First-principles data

Task: estimate the r2SCAN+rVV10 result for the (010) surface of ZnWO4 (space group C2/c) (ending in 2 O over Zn).
Answer: cleavage energy 28.1 meV Å⁻² and mean of the two principal surface stresses (tension positive) 0.4 N/m

Task: estimate the r2SCAN+U+rVV10 result for a (001)-oriented surface of MoCoTeO6 (space group P2_12_12) (terminated by 2 O over Mo).
Answer: cleavage energy 35.1 meV Å⁻² and mean of the two principal surface stresses (tension positive) 0.1 N/m

Q: What does r2SCAN+rVV10 give for the (001) surface of NaBC6H3F5 (space group P21) (ending in F over F and C)?
A: The cleavage energy is 12.0 meV Å⁻² and the mean of the two principal surface stresses (tension positive) is 0.0 N/m.

Task: estimate the r2SCAN+rVV10 result for a (0001)-oriented surface of Bi6GeSe10 (space group R-3m) (terminated by Se over Bi, Se, Bi, Se, Se, Bi, Se and Ge).
Answer: cleavage energy 19.2 meV Å⁻² and mean of the two principal surface stresses (tension positive) 0.2 N/m

Task: estimate the r2SCAN+rVV10 result for a (0001)-oriented surface of Bi3Se4 (space group R-3m) (terminated by Se over Bi).
Answer: cleavage energy 19.1 meV Å⁻² and mean of the two principal surface stresses (tension positive) 0.3 N/m

Q: What does r2SCAN+rVV10 give for a (0001)-oriented surface of 1T-TiS2 (terminated by S over Ti)?
A: The cleavage energy is 22.7 meV Å⁻² and the mean of the two principal surface stresses (tension positive) is 0.0 N/m.

Q: What does r2SCAN+rVV10 give for a (20-1)-oriented surface of monoclinic SiAs (space group C2/m) (terminated by As over 2 As)?
A: The cleavage energy is 17.7 meV Å⁻² and the mean of the two principal surface stresses (tension positive) is 0.2 N/m.

Q: What does r2SCAN+rVV10 give for a (001)-oriented surface of Zn2P2S6 (space group C2/m) (terminated by 3 S over P)?
A: The cleavage energy is 18.0 meV Å⁻² and the mean of the two principal surface stresses (tension positive) is 0.0 N/m.

Q: What does r2SCAN+rVV10 give for a (010)-oriented surface of CH3O3PSn (space group P2_1/c) (terminated by H over H and C)?
A: The cleavage energy is 13.3 meV Å⁻² and the mean of the two principal surface stresses (tension positive) is 0.0 N/m.

Task: estimate the r2SCAN+rVV10 result for a (001)-oriented surface of Y3C (space group Immm) (terminated by Y over YC).
Answer: cleavage energy 122.4 meV Å⁻² and mean of the two principal surface stresses (tension positive) 0.7 N/m

Q: What does r2SCAN+rVV10 give for a (100)-oriented surface of C8H8DyNO9 (space group P-1) (terminated by H (out of HO) over H, H, O (out of HO) and CH) (remark: 4f levels left out)?
A: The cleavage energy is 25.6 meV Å⁻² and the mean of the two principal surface stresses (tension positive) is 0.2 N/m.

Q: What does r2SCAN+rVV10 give for a (100)-oriented surface of YbH6P3O6 (space group C2/m) (terminated by H over 2 H, H and P)?
A: The cleavage energy is 21.7 meV Å⁻² and the mean of the two principal surface stresses (tension positive) is 0.0 N/m.

Task: estimate the r2SCAN+rVV10 result for the (0001) surface of Mg2Ga2S5 (space group P-3m1) (ending in S over Ga).
Answer: cleavage energy 16.3 meV Å⁻² and mean of the two principal surface stresses (tension positive) 0.1 N/m

Q: What does r2SCAN+rVV10 give for a (001)-oriented surface of C12H36AgBiI12N4 (space group P-1) (terminated by I over I and H)?
A: The cleavage energy is 21.6 meV Å⁻² and the mean of the two principal surface stresses (tension positive) is 0.1 N/m.

Q: What does r2SCAN+rVV10 give for a (001)-oriented surface of AgGeSeS2 (space group C2/m) (terminated by S over Ge)?
A: The cleavage energy is 18.5 meV Å⁻² and the mean of the two principal surface stresses (tension positive) is 0.1 N/m.

Q: What does r2SCAN+rVV10 give for a (001)-oriented surface of SiS2 (space group P2_1/c) (terminated by 2 S over S)?
A: The cleavage energy is 11.7 meV Å⁻² and the mean of the two principal surface stresses (tension positive) is -0.1 N/m.

Q: What does r2SCAN+rVV10 give for a (0001)-oriented surface of Mn8CaS16 (space group P-3m1) (terminated by 4 S over 4 Mn)?
A: The cleavage energy is 25.7 meV Å⁻² and the mean of the two principal surface stresses (tension positive) is 0.4 N/m.

Q: What does r2SCAN+rVV10 give for a (001)-oriented surface of CoSrP (space group P4/nmm) (terminated by Sr over P)?
A: The cleavage energy is 60.9 meV Å⁻² and the mean of the two principal surface stresses (tension positive) is 0.6 N/m.

Task: estimate the r2SCAN+rVV10 result for a (0001)-oriented surface of Sb4S3 (space group R-3m) (terminated by S over Sb).
Answer: cleavage energy 18.7 meV Å⁻² and mean of the two principal surface stresses (tension positive) 0.1 N/m

Task: estimate the r2SCAN+rVV10 result for a (010)-oriented surface of TiTe5 (space group Cmcm) (terminated by 2 Te over Te).
Answer: cleavage energy 18.3 meV Å⁻² and mean of the two principal surface stresses (tension positive) -0.1 N/m

Q: What does r2SCAN+rVV10 give for a (001)-oriented surface of CoLa2C (space group Immm) (terminated by La over CoC)?
A: The cleavage energy is 75.5 meV Å⁻² and the mean of the two principal surface stresses (tension positive) is 0.4 N/m.

Q: What does r2SCAN+rVV10 give for a (0001)-oriented surface of Ta2O11Se2 (space group R-3m) (terminated by O over Se)?
A: The cleavage energy is 34.2 meV Å⁻² and the mean of the two principal surface stresses (tension positive) is 0.0 N/m.

Task: estimate the r2SCAN+rVV10 result for a (100)-oriented surface of MgN3H13B2 (space group P2_1/c) (terminated by a half-occupied layer of H over a half-occupied layer of H, N, a half-occupied layer of H and B).
Answer: cleavage energy 22.1 meV Å⁻² and mean of the two principal surface stresses (tension positive) -0.1 N/m

Task: estimate the r2SCAN+rVV10 result for a (100)-oriented surface of C4H16I4N2O2Pb (space group P2_1/c) (terminated by OH over H, H and H).
Answer: cleavage energy 20.4 meV Å⁻² and mean of the two principal surface stresses (tension positive) 0.1 N/m

Q: What does r2SCAN give for a (001)-oriented surface of HfSiSe (space group P4/nmm) (terminated by Se over Hf)?
A: The cleavage energy is 10.4 meV Å⁻² and the mean of the two principal surface stresses (tension positive) is 0.6 N/m.

Q: What does r2SCAN+rVV10 give for a (0001)-oriented surface of ScSiSe3 (space group R-3) (terminated by 3 Se over Si)?
A: The cleavage energy is 18.0 meV Å⁻² and the mean of the two principal surface stresses (tension positive) is 0.0 N/m.

Task: estimate the r2SCAN+rVV10 result for a (0001)-oriented surface of Bi2SrSe4 (space group R-3m) (terminated by Se over Bi).
Answer: cleavage energy 18.3 meV Å⁻² and mean of the two principal surface stresses (tension positive) 0.2 N/m

Task: estimate the r2SCAN+rVV10 result for a (0001)-oriented surface of PbSb2Te4 (space group R-3m) (terminated by Te over Sb).
Answer: cleavage energy 20.1 meV Å⁻² and mean of the two principal surface stresses (tension positive) 0.2 N/m

Q: What does r2SCAN+rVV10 give for a (0001)-oriented surface of α-GaGeTe (terminated by Te over Ga)?
A: The cleavage energy is 16.3 meV Å⁻² and the mean of the two principal surface stresses (tension positive) is 0.0 N/m.

Q: What does r2SCAN+rVV10 give for a (0001)-oriented surface of NbBS (space group R-3m) (terminated by S over Nb)?
A: The cleavage energy is 25.9 meV Å⁻² and the mean of the two principal surface stresses (tension positive) is 0.0 N/m.

Q: What does r2SCAN+rVV10 give for a (001)-oriented surface of Ge4Se3S (space group P-1) (terminated by 2 Ge over SeS)?
A: The cleavage energy is 32.3 meV Å⁻² and the mean of the two principal surface stresses (tension positive) is 0.0 N/m.

Task: estimate the r2SCAN+rVV10 result for a (010)-oriented surface of TaTe3 (space group Cmcm) (terminated by Te over 2 Te).
Answer: cleavage energy 30.2 meV Å⁻² and mean of the two principal surface stresses (tension positive) 0.1 N/m